Crystal	Space group	Case	Functional	Remark	Result
Ti5V3Al2N6	P3m1	-	mBEEF	-	D(E) averaged from about 0.4 eV below to about 0.4 eV above EF 0.522 states/eV per atom
Zr4Nb2C3N3	C2/m	tungsten incorporated on the zirconium sublattice, 1 in 12	r²SCAN	-	D(E) averaged from about 0.4 eV below to about 0.4 eV above EF 0.263 states/eV per atom
MgPd4Zn3	P4/mmm	neutral magnesium-site vacancy, 32-atom cell	HSE06	-	D(E) averaged from about 0.4 eV below to about 0.4 eV above EF 0.186 states/eV per atom
TaNb2N3	Imm2	neutral tantalum-site vacancy, 24-atom cell	HSE06	-	D(E) averaged from about 0.4 eV below to about 0.4 eV above EF 0.190 states/eV per atom
ZrAuGaSn	Pmmm	thallium incorporated on the gallium sublattice, 1 in 8	PBEsol	-	D(E) averaged from about 0.4 eV below to about 0.4 eV above EF 0.436 states/eV per atom
Ti3Ag3S8	R-3m	neutral xenon interstitial, 28-atom cell	TASK	doubtful: the average over energy may be far from the value at the Fermi level itself, and can even change the other way	D(E) averaged from about 0.4 eV below to about 0.4 eV above EF 0.254 states/eV per atom
Y6Co2Zn	Immm	tantalum incorporated on the yttrium sublattice (13-fold site), 1 in 24	optB88-vdW	-	D(E) averaged from about 0.4 eV below to about 0.4 eV above EF 1.000 states/eV per atom
VB3	C2/m	-	HSE06	-	D(E) averaged from about 0.4 eV below to about 0.4 eV above EF 0.138 states/eV per atom
hcp Ni	P63/mmc	Al substituting for Ni, 1 in 36	r2SCAN+rVV10	-	D(E) averaged from about 0.4 eV below to about 0.4 eV above EF 1.368 states/eV per atom; spin polarization around the Fermi energy -75.56 %; largest local spin magnetic moment μ_spin 0.737 Bohr magnetons
Ca3Hf2ZrAs6	C2/m	-	PBEsol	-	D(E) averaged from about 0.4 eV below to about 0.4 eV above EF 0.178 states/eV per atom
TaNbMo2S8	Pmm2	bismuth incorporated on the niobium sublattice, 1 in 4	HSE06+D3(BJ)	-	D(E) averaged from about 0.4 eV below to about 0.4 eV above EF 0.146 states/eV per atom
Nb3Te2	I4/mmm	-	r2SCAN+rVV10	-	D(E) averaged from about 0.4 eV below to about 0.4 eV above EF 0.517 states/eV per atom
SrAg4Zn	P3m1	Y substituting for Sr, 1 in 9	r2SCAN+SOC	-	D(E) averaged from about 0.4 eV below to about 0.4 eV above EF 0.386 states/eV per atom
MgLaPd	P-62m	-	TM	-	D(E) averaged from about 0.4 eV below to about 0.4 eV above EF 0.761 states/eV per atom
Pd7Au	Fm-3m	copper incorporated on the palladium sublattice (next to 2 Au and 10 Pd), 1 in 28	PBEsol	-	D(E) averaged from about 0.4 eV below to about 0.4 eV above EF 1.492 states/eV per atom
PtAl4Si	R-3m	neutral aluminum-on-silicon antisite defect, 24-atom cell	HISS	doubtful	D(E) averaged from about 0.4 eV below to about 0.4 eV above EF 0.275 states/eV per atom
CoCuAl6	Pmmm	neutral copper-on-cobalt antisite defect, 32-atom cell	r²SCAN	-	D(E) averaged from about 0.4 eV below to about 0.4 eV above EF 0.410 states/eV per atom
Tl2WCl4Br2	C2/m	neutral thallium-site vacancy, 36-atom cell	HSE03	doubtful: the run may have ended in a false, metastable or unconverged electronic or spin state	D(E) averaged from about 0.4 eV below to about 0.4 eV above EF 0.439 states/eV per atom
PtPd4Cu4	I4/mmm	-	HSE06	-	D(E) averaged from about 0.4 eV below to about 0.4 eV above EF 0.439 states/eV per atom
HfTi3C2As2	P3m1	scandium incorporated on the titanium sublattice (site 1 of 3), 1 in 12	r²SCAN	-	D(E) averaged from about 0.4 eV below to about 0.4 eV above EF 0.519 states/eV per atom
Sc4Ru2NiGa	R-3m	-	rev-vdW-DF2	-	D(E) averaged from about 0.4 eV below to about 0.4 eV above EF 0.563 states/eV per atom
CuInTe2 (copper indium ditelluride)	R3m	neutral tellurium-site vacancy (next to 3 Cu and 1 In), 28-atom cell	r²SCAN	-	D(E) averaged from about 0.4 eV below to about 0.4 eV above EF 0.101 states/eV per atom
Cu9Zn2Ge	P4/mmm	cadmium incorporated on the zinc sublattice, 1 in 8	r2SCAN+D3(BJ)-ATM	-	D(E) averaged from about 0.4 eV below to about 0.4 eV above EF 0.275 states/eV per atom
MgIn3Ga2O8	Imm2	-	AM05	-	D(E) averaged from about 0.4 eV below to about 0.4 eV above EF 0.091 states/eV per atom
La2IrNi4Sb3	P-4m2	-	HISS	-	D(E) averaged from about 0.4 eV below to about 0.4 eV above EF 0.576 states/eV per atom
NiAs-type AlAs	P63/mmc	Co substituting for Al, 1 in 18	LDA	-	D(E) averaged from about 0.4 eV below to about 0.4 eV above EF 0.274 states/eV per atom
monoclinic BaIrO3	C2/m	Sn substituting for Ir (site 2 of 4), 1 in 6	SOGGA	-	D(E) averaged from about 0.4 eV below to about 0.4 eV above EF 0.434 states/eV per atom; spin polarization around the Fermi energy -13.08 %; net spin magnetic moment per cell 2.402 Bohr magnetons; largest local spin magnetic moment μ_spin 0.386 Bohr magnetons
SnW2MoS8	Pmm2	-	r2SCAN+D3(BJ)	-	D(E) averaged from about 0.4 eV below to about 0.4 eV above EF 0.187 states/eV per atom
Sc2GeTe	R-3m	arsenic incorporated on the tellurium sublattice, 1 in 7	HSE06	-	D(E) averaged from about 0.4 eV below to about 0.4 eV above EF 0.182 states/eV per atom
Ti4Nb4Rh	I4/mmm	-	PBEsol	-	D(E) averaged from about 0.4 eV below to about 0.4 eV above EF 1.330 states/eV per atom
Sc4SnN2S	P-6m2	-	SCAN	-	D(E) averaged from about 0.4 eV below to about 0.4 eV above EF 0.336 states/eV per atom
Ga6AlSn	P4/mmm	-	SCAN+rVV10	doubtful	D(E) averaged from about 0.4 eV below to about 0.4 eV above EF 0.443 states/eV per atom